Relaxed structures from a DFT study of Te on Sb's site at the Al core of the 30° Shockley partial in AlSb (F-43m)

They can include metastable forms and reference structures, such as a clean host or a free molecule. Learned potentials proposed many of the starting structures, and made any amorphous part.

The defect in the dipole's cell (Al288Sb287Te, charge +1), relaxed in r2SCAN:
576
Lattice="23.3494 -21.4254 1.0394 22.1577 21.4254 -0.9375 0 0 17.4789" pbc="T T T"
Sb 13.612 10.251 -0.397
Al 16.157 11.126 -0.26
Al 31.293 11.138 -0.33
Sb 18.73 6.685 -0.21
Sb 26.309 6.669 -0.179
Al 21.259 7.564 -0.176
Al 28.824 7.553 -0.238
Sb 21.23 10.238 -0.188
Sb 28.79 10.225 -0.241
Al 23.756 11.122 -0.184
Sb 16.188 13.809 -0.225
Al 18.729 14.697 -0.153
Al 26.275 14.687 -0.178
Al 18.799 4.012 -0.139
Al 26.381 3.998 -0.119
Sb 23.756 13.798 -0.144
Sb 18.798 17.374 -0.054
Sb 26.299 17.362 -0.094
Al 23.996 0.436 0.039
Al 16.572 0.458 0.047
Al 21.338 18.284 -0.033
Sb 14.118 -0.488 0.136
Al 14.141 -3.17 0.3
Al 29.272 -3.114 0.254
Sb 31.907 -7.567 0.429
Sb 34.476 -3.915 0.415
Al 11.685 -6.869 0.5
Al 34.433 -6.621 0.537
Sb 11.712 -4.239 0.508
Sb 9.136 -7.632 0.643
Al 6.644 -3.152 0.773
Al 37.034 -3.05 0.928
Sb 6.698 -0.459 0.933
Al 4.25 0.485 1.046
Sb 44.903 -0.461 1.167
Al 42.406 0.452 1.236
Sb 4.61 3.142 1.321
Sb 37.195 -0.395 1.369
Al 7.178 4.009 1.396
Sb 7.237 6.689 1.497
Al 37.581 4.085 1.617
Sb 37.621 6.745 1.655
Al 9.788 7.544 1.703
Sb 12.44 3.073 1.826
Sb 35.074 3.263 1.809
Al 32.586 7.619 1.803
Sb 32.568 10.278 1.83
Al 12.341 11.169 1.763
Sb 14.91 6.684 1.869
Sb 30.095 6.675 1.935
Sb 17.43 10.246 1.939
Sb 10.437 -0.671 1.997
Al 14.967 4.006 1.952
Al 30.159 3.999 2
Sb 22.525 6.672 2.017
Al 17.447 7.568 1.961
Al 25.046 7.557 2.007
Sb 25.013 10.229 1.997
Al 19.965 11.129 1.994
Al 27.531 11.113 1.952
Sb 19.98 13.806 2.036
Sb 27.521 13.784 1.989
Sb 32.744 -0.45 2.117
Sb 20.074 3.116 2.068
Sb 27.653 3.107 2.067
Al 22.596 4 2.081
Al 22.509 14.698 2.052
Sb 22.562 17.374 2.146
Al 25.086 18.281 2.119
Sb 25.301 -0.458 2.217
Al 20.235 0.448 2.244
Al 27.81 0.437 2.178
Sb 17.729 -0.448 2.292
Al 12.821 0.446 2.253
Sb 20.404 -18.295 2.396
Al 22.924 -17.389 2.359
Sb 22.992 -14.714 2.442
Al 22.989 -6.687 2.449
Sb 22.93 -4.014 2.373
Al 17.876 -3.121 2.404
Al 25.45 -3.127 2.377
Al 17.974 -13.802 2.506
Al 25.52 -13.825 2.453
Sb 17.977 -11.133 2.533
Sb 25.545 -11.147 2.483
Al 28.076 -10.263 2.532
Al 20.494 -10.247 2.484
Sb 20.47 -7.574 2.466
Sb 28.068 -7.585 2.501
Sb 15.376 -4.031 2.499
Sb 30.564 -4.013 2.478
Al 33.083 -3.071 2.529
Al 15.42 -6.706 2.55
Al 30.597 -6.69 2.586
Al 10.399 -3.286 2.62
Al 35.055 0.727 2.619
Sb 33.165 -11.183 2.693
Al 12.936 -10.289 2.674
Sb 12.921 -7.626 2.711
Sb 35.717 -7.556 2.746
Al 7.874 -6.758 2.842
Sb 7.885 -4.094 2.906
Al 38.266 -6.7 2.984
Al 8.163 0.455 3.002
Sb 38.329 -4.021 3.078
Al 40.893 -3.138 3.175
Sb 3.082 -0.462 3.239
Al 0.591 0.459 3.302
Sb 41.155 -0.47 3.399
Al 38.661 0.408 3.505
Sb 8.502 3.082 3.564
Sb 38.805 3.106 3.75
Al 11.078 3.909 3.944
Sb 11.074 6.614 3.917
Al 36.367 7.613 3.86
Al 33.869 4.184 4.004
Sb 33.829 6.821 3.995
Al 13.608 7.553 4.03
Sb 13.611 10.25 3.973
Al 31.309 11.137 4.036
Al 28.833 7.565 4.125
Sb 28.798 10.237 4.125
Al 16.151 11.137 4.111
Sb 16.174 13.822 4.144
Sb 16.254 3.115 4.179
Sb 31.427 3.109 4.173
Al 18.79 4.002 4.235
Al 26.384 3.999 4.245
Sb 18.723 6.677 4.161
Sb 26.319 6.672 4.187
Al 21.254 7.561 4.196
Sb 21.23 10.237 4.181
Al 23.757 11.125 4.186
Sb 23.766 13.802 4.224
Al 18.716 14.701 4.222
Al 26.289 14.695 4.191
Al 31.516 0.416 4.324
Sb 23.874 3.109 4.273
Sb 18.773 17.377 4.324
Sb 26.341 17.375 4.273
Al 21.311 18.283 4.342
Sb 21.535 -0.453 4.415
Sb 29.018 -0.459 4.408
Al 24.037 0.44 4.393
Al 16.406 0.451 4.445
Sb 24.167 -18.289 4.539
Al 21.659 -3.123 4.549
Al 19.149 -17.395 4.598
Al 26.703 -17.386 4.554
Sb 26.78 -14.71 4.642
Al 21.733 -13.821 4.635
Sb 24.255 -7.581 4.643
Sb 19.15 -4.018 4.584
Sb 26.727 -4.024 4.586
Al 29.248 -3.119 4.624
Sb 13.878 -0.469 4.563
Sb 19.215 -14.717 4.673
Al 29.319 -13.827 4.71
Sb 21.749 -11.144 4.666
Sb 29.357 -11.143 4.73
Al 16.72 -10.253 4.73
Al 24.273 -10.256 4.664
Sb 16.698 -7.584 4.719
Al 19.208 -6.69 4.653
Al 26.782 -6.697 4.67
Al 14.098 -3.14 4.674
Sb 14.215 -11.158 4.827
Al 31.896 -10.256 4.85
Sb 31.914 -7.56 4.791
Sb 34.485 -3.906 4.775
Al 11.626 -6.697 4.878
Al 34.445 -6.612 4.89
Sb 11.591 -3.999 4.892
Sb 9.13 -7.62 5.011
Al 6.709 -3.158 5.138
Sb 6.976 -0.475 5.243
Al 35.118 0.725 5.233
Al 37.067 -3.091 5.262
Al 4.448 0.453 5.377
Sb 44.823 -0.461 5.562
Al 42.329 0.454 5.639
Sb 37.432 -0.467 5.714
Sb 4.64 3.126 5.681
Al 7.196 4 5.745
Sb 7.248 6.684 5.853
Al 37.607 4.088 5.954
Sb 37.63 6.747 6.024
Sb 35.118 3.239 6.131
Al 9.794 7.545 6.065
Al 12.341 11.172 6.13
Sb 12.399 3.048 6.219
Sb 14.897 6.668 6.244
Al 32.579 7.631 6.206
Sb 32.566 10.288 6.214
Al 14.944 3.982 6.332
Al 30.144 4.012 6.336
Sb 30.088 6.685 6.306
Al 17.438 7.559 6.33
Sb 17.426 10.239 6.304
Al 27.531 11.107 6.322
Sb 20.081 3.116 6.434
Sb 27.642 3.11 6.437
Al 22.602 4 6.448
Sb 22.528 6.672 6.384
Al 25.049 7.555 6.372
Sb 25.012 10.227 6.365
Al 19.962 11.124 6.363
Sb 19.981 13.801 6.399
Sb 27.516 13.777 6.364
Al 22.511 14.697 6.417
Sb 32.961 -0.387 6.466
Sb 22.566 17.373 6.504
Al 25.092 18.285 6.473
Sb 17.759 -0.455 6.593
Sb 25.267 -0.461 6.609
Al 20.258 0.447 6.575
Al 27.764 0.44 6.575
Al 22.911 -17.388 6.733
Al 25.438 -3.129 6.749
Sb 20.387 -18.293 6.77
Sb 22.987 -14.712 6.813
Al 25.514 -13.816 6.824
Sb 20.467 -7.574 6.842
Al 22.985 -6.689 6.822
Sb 15.38 -4.037 6.84
Sb 22.921 -4.017 6.751
Sb 30.584 -3.991 6.838
Al 17.879 -3.126 6.757
Al 12.665 0.428 6.806
Al 17.98 -13.799 6.873
Sb 17.979 -11.13 6.908
Sb 25.545 -11.139 6.853
Al 28.078 -10.255 6.902
Al 20.494 -10.246 6.857
Sb 28.077 -7.574 6.869
Al 15.426 -6.71 6.905
Al 30.608 -6.674 6.943
Al 33.108 -3.034 6.872
Al 12.935 -10.291 7.01
Sb 12.925 -7.63 7.005
Sb 33.166 -11.182 7.057
Sb 35.712 -7.553 7.111
Al 7.869 -6.769 7.221
Al 10.374 -3.281 7.195
Sb 7.864 -4.109 7.313
Al 38.259 -6.695 7.364
Sb 38.307 -4.013 7.469
Sb 3.127 -0.455 7.531
Al 40.87 -3.128 7.555
Al 0.63 0.46 7.617
Al 8.003 0.484 7.558
Sb 10.37 -0.663 7.811
Sb 41.062 -0.453 7.821
Al 38.562 0.485 7.954
Sb 8.463 3.113 7.955
Sb 38.789 3.156 8.133
Al 36.364 7.619 8.226
Al 11.056 3.925 8.326
Al 33.867 4.063 8.342
Sb 11.065 6.626 8.29
Sb 13.61 10.256 8.342
Sb 33.854 6.732 8.353
Al 13.603 7.557 8.402
Al 31.294 11.139 8.41
Sb 16.276 3.115 8.544
Sb 31.389 3.143 8.53
Sb 18.73 6.685 8.528
Al 28.824 7.554 8.501
Sb 21.231 10.238 8.55
Sb 28.79 10.225 8.498
Al 16.156 11.129 8.479
Sb 16.184 13.813 8.505
Al 31.593 0.484 8.594
Sb 23.869 3.107 8.647
Al 18.8 4.012 8.6
Al 26.382 3.999 8.619
Sb 26.309 6.669 8.56
Al 21.26 7.563 8.563
Al 23.756 11.122 8.555
Sb 23.756 13.797 8.595
Al 18.726 14.699 8.587
Al 26.275 14.687 8.561
Sb 26.299 17.362 8.645
Sb 29.092 -0.446 8.741
Sb 18.787 17.376 8.681
Al 21.33 18.285 8.707
Sb 21.486 -0.452 8.797
Al 23.996 0.436 8.776
Al 16.572 0.458 8.786
Sb 24.177 -18.289 8.898
Al 26.714 -17.389 8.909
Al 21.643 -3.122 8.922
Sb 14.118 -0.488 8.875
Al 19.15 -17.389 8.975
Sb 19.214 -14.712 9.046
Sb 26.784 -14.713 9.001
Al 21.733 -13.819 9.007
Sb 21.754 -11.143 9.037
Al 24.277 -10.254 9.035
Sb 24.262 -7.578 9.012
Al 19.194 -6.687 9.025
Al 26.788 -6.692 9.036
Sb 19.131 -4.013 8.957
Sb 26.731 -4.016 8.953
Al 14.142 -3.17 9.039
Al 29.251 -3.11 8.972
Al 29.326 -13.839 9.072
Sb 29.357 -11.152 9.096
Al 16.708 -10.253 9.1
Sb 16.68 -7.58 9.093
Sb 34.477 -3.917 9.142
Sb 14.191 -11.137 9.197
Al 31.895 -10.265 9.215
Sb 31.905 -7.566 9.154
Al 11.685 -6.869 9.239
Sb 11.712 -4.239 9.248
Al 34.432 -6.623 9.253
Sb 9.136 -7.632 9.382
Al 6.644 -3.152 9.512
Al 37.031 -3.047 9.642
Sb 6.698 -0.459 9.672
Al 4.25 0.485 9.785
Sb 44.903 -0.461 9.907
Al 42.407 0.452 9.969
Sb 37.2 -0.395 10.098
Sb 4.61 3.142 10.061
Al 7.178 4.01 10.135
Sb 7.238 6.691 10.236
Al 37.582 4.086 10.352
Sb 37.621 6.745 10.394
Al 9.789 7.543 10.442
Sb 35.073 3.268 10.545
Al 32.586 7.62 10.543
Al 12.34 11.166 10.506
Sb 12.44 3.073 10.565
Sb 14.911 6.684 10.607
Sb 32.568 10.279 10.57
Sb 10.437 -0.671 10.736
Al 14.967 4.005 10.692
Al 30.155 4.005 10.741
Sb 30.094 6.679 10.678
Al 17.449 7.567 10.699
Al 25.047 7.557 10.746
Sb 17.432 10.246 10.675
Sb 25.013 10.229 10.736
Al 19.967 11.128 10.733
Al 27.532 11.112 10.691
Sb 27.522 13.784 10.727
Sb 20.074 3.115 10.807
Sb 27.65 3.111 10.808
Al 22.596 4 10.82
Sb 22.526 6.672 10.756
Sb 19.981 13.806 10.772
Al 22.51 14.698 10.791
Sb 32.737 -0.419 10.855
Al 27.803 0.441 10.915
Sb 22.561 17.374 10.883
Al 25.086 18.281 10.857
Sb 25.297 -0.457 10.957
Sb 17.729 -0.449 11.031
Al 12.821 0.446 10.993
Al 20.235 0.447 10.983
Sb 20.403 -18.295 11.135
Al 22.924 -17.389 11.098
Sb 22.925 -4.015 11.115
Al 17.876 -3.122 11.143
Al 25.444 -3.126 11.119
Al 32.997 -3.042 11.145
Sb 22.992 -14.714 11.181
Al 17.975 -13.802 11.245
Al 25.52 -13.825 11.192
Sb 25.544 -11.147 11.223
Al 20.493 -10.247 11.224
Sb 20.469 -7.574 11.206
Sb 28.064 -7.587 11.24
Al 22.988 -6.687 11.188
Sb 15.376 -4.031 11.239
Sb 30.522 -4.025 11.218
Sb 17.977 -11.133 11.273
Al 28.076 -10.266 11.269
Al 15.42 -6.706 11.29
Al 30.594 -6.703 11.308
Al 35.069 0.732 11.344
Sb 33.164 -11.181 11.428
Al 12.936 -10.288 11.414
Al 10.4 -3.285 11.359
Sb 12.921 -7.626 11.45
Sb 35.721 -7.546 11.472
Al 7.874 -6.758 11.581
Sb 7.886 -4.094 11.645
Al 38.278 -6.71 11.726
Al 8.164 0.455 11.741
Sb 38.32 -4.027 11.799
Al 40.896 -3.135 11.917
Sb 3.083 -0.462 11.978
Al 0.592 0.46 12.041
Sb 41.158 -0.469 12.138
Al 38.666 0.409 12.231
Sb 8.502 3.082 12.303
Sb 38.804 3.106 12.488
Al 36.368 7.612 12.6
Al 11.078 3.908 12.684
Al 33.87 4.184 12.743
Sb 11.075 6.614 12.657
Sb 33.829 6.82 12.735
Sb 13.614 10.248 12.712
Al 13.609 7.549 12.769
Al 31.309 11.138 12.776
Sb 16.255 3.114 12.917
Sb 31.426 3.111 12.915
Sb 18.724 6.676 12.899
Sb 26.318 6.673 12.928
Al 21.255 7.56 12.935
Al 28.832 7.567 12.867
Sb 21.232 10.236 12.919
Sb 28.797 10.238 12.866
Al 16.156 11.13 12.85
Al 23.758 11.125 12.925
Sb 16.182 13.816 12.883
Al 26.29 14.695 12.93
Sb 23.872 3.11 13.014
Al 18.79 4.001 12.974
Al 26.382 4 12.987
Sb 23.768 13.802 12.963
Al 18.725 14.698 12.962
Sb 26.342 17.375 13.011
Sb 29.01 -0.454 13.149
Al 24.035 0.441 13.134
Al 31.504 0.42 13.069
Sb 18.776 17.375 13.062
Al 21.315 18.284 13.081
Sb 21.533 -0.453 13.156
Al 16.406 0.45 13.184
Sb 24.167 -18.288 13.278
Al 19.151 -17.396 13.336
Al 26.704 -17.385 13.293
Sb 19.149 -4.018 13.325
Sb 26.722 -4.024 13.329
Al 21.657 -3.123 13.291
Sb 13.878 -0.47 13.302
Sb 19.215 -14.717 13.413
Sb 26.782 -14.708 13.381
Al 21.733 -13.821 13.374
Sb 21.749 -11.144 13.406
Al 24.273 -10.256 13.404
Sb 24.255 -7.581 13.383
Al 19.208 -6.69 13.393
Al 26.782 -6.698 13.411
Al 14.098 -3.14 13.413
Al 29.236 -3.11 13.374
Al 29.322 -13.827 13.45
Sb 29.358 -11.141 13.47
Al 16.72 -10.254 13.469
Sb 16.697 -7.585 13.459
Sb 31.896 -7.557 13.533
Te 34.485 -3.919 13.517
Sb 14.214 -11.159 13.567
Al 31.901 -10.265 13.591
Al 11.626 -6.697 13.617
Al 34.446 -6.71 13.643
Sb 11.591 -3.999 13.632
Sb 9.13 -7.62 13.751
Al 6.71 -3.158 13.877
Al 37.195 -3.072 14.027
Sb 6.977 -0.475 13.982
Al 35.117 0.733 13.956
Al 4.449 0.454 14.116
Sb 44.824 -0.46 14.302
Al 42.33 0.456 14.38
Sb 4.64 3.127 14.42
Sb 37.434 -0.454 14.453
Al 7.197 4 14.484
Sb 7.248 6.684 14.593
Al 37.61 4.086 14.694
Sb 37.63 6.745 14.764
Al 9.795 7.542 14.805
Sb 35.118 3.239 14.872
Al 32.579 7.63 14.947
Al 12.342 11.161 14.87
Sb 12.399 3.047 14.958
Sb 14.898 6.665 14.982
Sb 30.088 6.683 15.047
Sb 17.429 10.236 15.044
Sb 32.565 10.287 14.954
Al 14.945 3.979 15.071
Al 30.145 4.009 15.081
Sb 22.528 6.672 15.125
Al 17.439 7.556 15.069
Al 25.049 7.555 15.113
Sb 25.012 10.227 15.105
Al 19.965 11.122 15.102
Al 27.531 11.108 15.063
Sb 19.985 13.8 15.14
Sb 27.516 13.778 15.104
Sb 32.971 -0.39 15.198
Sb 20.081 3.116 15.174
Sb 27.642 3.11 15.178
Al 22.601 4 15.189
Al 22.514 14.696 15.156
Sb 22.57 17.373 15.242
Al 25.095 18.286 15.212
Sb 17.759 -0.455 15.333
Sb 25.266 -0.461 15.35
Al 20.258 0.447 15.315
Al 27.761 0.44 15.323
Sb 20.387 -18.292 15.51
Al 22.912 -17.387 15.472
Sb 22.922 -4.017 15.492
Al 17.878 -3.126 15.498
Al 25.439 -3.129 15.496
Al 12.665 0.427 15.545
Sb 22.987 -14.711 15.552
Al 17.98 -13.8 15.613
Al 25.515 -13.816 15.564
Sb 17.978 -11.131 15.647
Sb 25.546 -11.138 15.592
Al 28.079 -10.255 15.645
Al 20.494 -10.247 15.597
Sb 20.467 -7.574 15.582
Sb 28.076 -7.574 15.61
Al 15.425 -6.711 15.644
Al 22.986 -6.689 15.563
Sb 15.379 -4.038 15.58
Sb 30.59 -3.998 15.573
Al 12.935 -10.292 15.75
Sb 12.924 -7.631 15.745
Al 30.609 -6.682 15.703
Al 33.098 -3.02 15.678
Sb 33.166 -11.183 15.8
Sb 35.72 -7.554 15.874
Al 10.374 -3.281 15.934
Al 7.869 -6.769 15.96
Al 38.277 -6.709 16.106
Sb 7.864 -4.108 16.053
Sb 38.326 -4.029 16.245
Al 40.891 -3.126 16.3
Sb 3.128 -0.454 16.27
Al 8.003 0.484 16.297
Al 0.631 0.46 16.357
Sb 10.37 -0.664 16.55
Sb 41.063 -0.452 16.561
Al 38.562 0.482 16.715
Sb 8.463 3.113 16.695
Sb 38.789 3.154 16.875
Sb 11.065 6.625 17.03
Al 36.363 7.618 16.967
Al 11.055 3.924 17.066
Al 33.868 4.059 17.088
Sb 33.854 6.728 17.092
Al 13.603 7.554 17.139
Sb 16.275 3.115 17.284
Sb 31.394 3.128 17.267
Al 31.604 0.466 17.355
Sb 23.868 3.107 17.387
Sb 21.486 -0.452 17.537
Sb 29.097 -0.451 17.48
Sb 24.177 -18.289 17.638
Al 26.714 -17.389 17.649
Al 19.15 -17.389 17.716
Sb 26.784 -14.713 17.741
Al 21.733 -13.819 17.747
Sb 19.131 -4.013 17.697
Sb 26.745 -4.016 17.691
Al 21.643 -3.122 17.662
Sb 19.214 -14.712 17.786
Al 29.326 -13.839 17.813
Sb 29.357 -11.152 17.838
Sb 21.754 -11.143 17.776
Al 16.708 -10.253 17.84
Al 24.277 -10.253 17.776
Sb 16.68 -7.581 17.832
Sb 24.263 -7.577 17.752
Al 19.194 -6.687 17.764
Al 26.79 -6.691 17.781
Sb 14.191 -11.138 17.936
Al 31.895 -10.265 17.962
